Calculated properties

Crystal  Symmetry  Case  Method  Formation energy [eV/atom]  expt.
ZrCl  P-3m1  -  DFT (LDA)  -1.46  ZrCl (R-3m): formation enthalpy -63 kcal/mol (single crystal, 298.15 K)
K₇As₃  R-3m  -  hybrid DFT (HSE06)  -0.38  -
Al₃AuPt  P3m1  -  r2SCAN+rVV10  -0.71  -
SrF (strontium monofluoride)  Pm-3m  nonmagnetic calculation  DFT (PBE)  -1.89  -
Nb₃CrS₆  P6₃22  -  DFT (PBE)  -1.12  -
Sr₁₄O₃₀  P-1  -  DFT (r2SCAN)  -1.98  -
Cs3Lu7Se12  Pnnm  -  r2SCAN+rVV10  -2.05  -
FeZnCu₄Ge₂S₈  Amm2  -  DFT (r2SCAN)  -0.52  -
RuCsAs  P4/nmm  -  r2SCAN+rVV10  -0.45  -
VCl4  P2/c  -  r2SCAN+U+rVV10  -1.23  -
Be₁₅Cu₂Sc₂  R-3m  -  DFT (r2SCAN)  -0.19  -
SiHF₃ (trifluorosilane)  R3m  -  rev-vdW-DF2  -2.40  -
BiLuNa₂S₄  P2/m  -  r2SCAN+rVV10  -1.51  -
Mn₂BaO₈  Fddd  nonmagnetic calculation  r2SCAN+U  -1.43  -
AlLuLa₂O₆  C2/m  -  hybrid DFT (HSE06)  -3.46  -
WF₃ (tungsten trifluoride)  Pm-3m  -  PBE0  -2.14  -
HgLiCsSe₂  I-4m2  -  DFT (r2SCAN)  -1.06  -
AgMoO2F4  P-1  -  r2SCAN+U  -1.95  -
MoBiBO₆  P2₁  -  r2SCAN+rVV10  -2.06  -
AlMn₆YSi₅  P4mm  -  DFT (r2SCAN)  -0.39  -
NiFe2TiO6  R3  -  DFT (PBE)  -1.63  -
RbOH·3H₂O  Pc  nonmagnetic calculation  r2SCAN+rVV10  -1.19  -
Ni₂O₅S  I4₁/amd  -  PBE+U  -1.43  -
Ta₂Ba₄O₉  P-3m1  -  DFT (PBEsol)  -3.01  -
ZrAg₄S₄  P-43m  -  HSEsol  -0.43  -
Tb2BeS4  Pm  -  r2SCAN+rVV10  -1.93  -
U₅Sb₃Te  P6₃/mcm  -  DFT (PBE)  -0.23  -
ZnCdAsBr₇  P6₃mc  -  r2SCAN+D4  -0.69  -
NaAsSeS  Cc  -  DFT (r2SCAN)  -0.70  -
PbVOF5  I4  -  DFT (PBE)  -2.57  -
CuCsBr₂  Cmcm  -  DFT (r2SCAN)  -1.18  -
VMnF₅  C2/c  -  DFT (PBE)  -2.62  -